Calculated properties

[r²SCAN+rVV10] AlTaCl8 (Cmcm): mean Bader charge (Al) = 2.45 e, mean Bader charge (Ta) = 2.56 e, mean Bader charge (Cl) = -0.63 e
[r²SCAN+rVV10] Cs2PbZnCl6 (Fm-3m): mean Bader charge (Cs) = 0.88 e, mean Bader charge (Pb) = 1.33 e, mean Bader charge (Zn) = 1.24 e, mean Bader charge (Cl) = -0.72 e
[r²SCAN+rVV10] Br3 Cl1 Zn2 (Pmm2, #25): mean Bader charge (Zn) = 1.06 e, mean Bader charge (Br) = -0.51 e, mean Bader charge (Cl) = -0.60 e
[r2SCAN] 6H-Ba₃LuRu₂O₉: mean Bader charge (Ba) = 1.61 e, mean Bader charge (Lu) = 2.17 e, mean Bader charge (Ru) = 1.93 e, mean Bader charge (O) = -1.21 e
[r2SCAN] Mn1 Nb3 Ru4 (Pmmm, #47): mean Bader charge (Nb) = 1.21 e, mean Bader charge (Mn) = 0.65 e, mean Bader charge (Ru) = -1.07 e
[r²SCAN+rVV10] Eu1 Lu2 Se4 (Pnma, #62): mean Bader charge (Eu) = 1.48 e, mean Bader charge (Lu) = 1.91 e, mean Bader charge (Se) = -1.33 e
[r2SCAN] Ir1 Nb2 Ta1 (P4₂/mmc, #131): mean Bader charge (Ta) = 0.72 e, mean Bader charge (Nb) = 0.78 e, mean Bader charge (Ir) = -2.29 e
[r2SCAN] Mg2 Sr3 Zn7 (R3̄m, #166): mean Bader charge (Sr) = 1.26 e, mean Bader charge (Mg) = 1.34 e, mean Bader charge (Zn) = -0.92 e
[r2SCAN] Ge1 Pt2 Y2 (C2/c, #15): mean Bader charge (Y) = 1.73 e, mean Bader charge (Pt) = -1.46 e, mean Bader charge (Ge) = -0.53 e
[r2SCAN] Zn2Ga5 (C2/c): mean Bader charge (Zn) = 0.06 e, mean Bader charge (Ga) = -0.02 e
[r²SCAN+U] Tutton salt Rb₂Mn(SO₄)₂·6H₂O: mean Bader charge (Rb) = 0.91 e, mean Bader charge (Mn) = 1.61 e, mean Bader charge (H) = 0.64 e, mean Bader charge (S) = 4.06 e, mean Bader charge (O) = -1.37 e
[r2SCAN] Cu3 Ni4 Sn1 (Pmma, #51): mean Bader charge (Ni) = -0.13 e, mean Bader charge (Cu) = 0.01 e, mean Bader charge (Sn) = 0.50 e